Formula	Space group	Case	Theory	Remark	Result
barium indium tantalate	Fm-3m	Ca-for-Ba substitution (Ca$_{\mathrm{Ba}}$), 25% Ca-doped	HSE06 hybrid DFT	-	computed max. energy gap near E$_{F}$ 5.821 eV; computed HOMO-LUMO energy gap ΔE$_{HL}$ 5.821 eV
Si$_{2}$CGe	C2/m	(010) face, 5.3 Å thin film	r2SCAN meta-GGA	-	N(E) within ~0.2 eV of E$_{F}$ 0.273 states/eV per atom
Sr-Ca-Sn compound SrCaSn	P31m	neutral Sn monovacancy (V$_{\mathrm{Sn}}$) (next to 6 Ca and 3 Sr), supercell of 27 atoms	r2SCAN meta-GGA	-	average outward relaxation of the first-neighbor shell around the defect 0.007 Å; maximum atomic displacement in the host lattice 0.077 Å
FeAuZn	P4/nmm	(100) surface, 11.8 Å film	GGA-PBEsol	-	N(E) within ~0.2 eV of E$_{F}$ 0.538 states/eV per atom; spin polarisation in the vicinity of the Fermi level -22.90 %; maximum site-projected spin moment 2.833 Bohr magnetons
Ta4N5	I4/m	(100) surface, 13.6 Å film	HSE06 hybrid DFT	doubtful: it includes the strain energy of another functional's geometry	surface energy γ 2.28 J/m^2
niobium nickel boride NbNiB$_{2}$	Pnma	Al-for-Ni substitution (Al$_{\mathrm{Ni}}$), 25% Al-doped	DFT-LDA	-	N(E) within ~0.4 eV of E$_{F}$ 0.311 states/eV per atom
Sc-Cu-Sn compound ScCu$_{8}$Sn$_{3}$	P3m1	neutral Cu monovacancy (V$_{\mathrm{Cu}}$) (site 3 of 4), supercell of 36 atoms	HSE06 hybrid DFT	-	N(E) within ~0.4 eV of E$_{F}$ 0.291 states/eV per atom
Ti2SbS	R3m	neutral Sb interstitial, 52-atom cell, from the pure elements	HSE06 hybrid DFT	doubtful: it includes the strain energy of another functional's geometry	formation energy 5.66 eV
Cs2PtF4Cl2	I4/mmm	(100) surface, 10.4 Å film	DFT-LDA	doubtful: it includes the strain energy of another functional's geometry	surface energy γ 0.19 J/m^2
Bi$_{3}$Se$_{3}$O	P6$_{3}$/m	(0001) face, 12.1 Å thin film	r²SCAN+rVV10	-	N(E) within ~0.2 eV of E$_{F}$ 0.366 states/eV per atom
cubic lanthana	Ia-3	Cd-for-La substitution (Cd$_{\mathrm{La}}$) (site 1 of 2), on 1 of 16 sublattice sites	r2SCAN meta-GGA	-	a-axis lattice constant 11.34 Å; mean dopant–neighbour distance over the 6 closest atoms 2.377 Å; ΔV$_{atom}$/V$_{atom}$ -1.148 %
rubidium barium bromide RbBaBr$_{3}$	Pmmn	(100) face, 9.8 Å thin film	HSE06 hybrid DFT	-	computed minimum direct energy gap 4.927 eV
Hf-Zr compound Hf$_{2}$Zr$_{7}$	P-62m	Ti-for-Zr substitution (Ti$_{\mathrm{Zr}}$) (11-fold site), on 1 of 21 sublattice sites	optPBE-vdW	-	N(E) within ~0.4 eV of E$_{F}$ 1.201 states/eV per atom
hafnium zirconium carbide Hf$_{3}$ZrC$_{4}$	P4/mmm	-	r2SCAN meta-GGA	-	ΔH$_{f}$ -1.12 eV atom⁻¹
titanium tungsten aluminum carbide Ti$_{4}$WAl$_{2}$C$_{3}$	R3m	neutral Ti monovacancy (V$_{\mathrm{Ti}}$) (site 1 of 4), 40-atom supercell, referenced to the pure elements	r²SCAN+SOC	-	formation energy 6.40 eV
aluminum	Immm	-	HSE06 hybrid DFT	-	N(E) within ~0.4 eV of E$_{F}$ 0.376 states/eV per atom